Task: estimate the r2SCAN result for O-deficient site (V_O) with added N close to the a-La2O3/a-HfO2 interface (0.5 Å into the amorphous HfO2 from interface 1) (remark: one site in one model; shallow levels aren't counted; includes a wider rearrangement of the stack; a more oxidized form may be more stable).
Answer: energetically favored charge state with the Fermi level at the top of the valence band of amorphous La2O3 5 e and stable charge state at the CBM of amorphous La2O3 -1 e

Task: estimate the HSE06 result for near-interface oxygen vacancy in a-La2O3/a-SiO2 (3.1 Å into the amorphous La2O3 from interface 1, at a site bonded to 4 La) (remark: one site in one model; shallow levels aren't counted; a charge may be bound only by the small cell; a lower structure may be missing).
Answer: energetically favored charge state with the Fermi level at the top of the valence band of amorphous La2O3 2 e and stable charge state at the CBM of amorphous La2O3 -1 e